## TiIr5Si [P4/mmm], (111) surface
DFT-r2SCAN results
E_surf: 2.57 J m⁻²